First-principles data

With RPBE, we obtain for an O vacancy near the interface of amorphous Hf0.5Zr0.5O2 on amorphous SiO2 (1.9 Å into the amorphous SiO2 from interface 1, total charge 0, reaction: Si-Si + H2 → Si-H + H-Si) (remark: one path at one site in one model; may include a change elsewhere in the stack; not checked against measurements) an initial-state energy relative to the isolated neutral site and gas-phase H₂ of 0.34 eV, an apparent activation energy relative to the separated neutral site and gas-phase H₂ of 2.93 eV and a FS energy referenced to the separated reactants, neutral site and gas-phase H₂ of 1.13 eV.
Calculations on an O vacancy near the interface of amorphous Al2O3 on ZnO(11-20) (2.3 Å into the ZnO from interface 1, total charge 0, reaction: the O vacancy + H2 → 2 H on its cations) with DFT (r2SCAN) (remark: one path at one site in one model; not checked against measurements) yield an initial-state energy relative to the isolated neutral site and gas-phase H₂ of 1.72 eV and a FS energy referenced to the separated reactants, neutral site and gas-phase H₂ of 0.58 eV.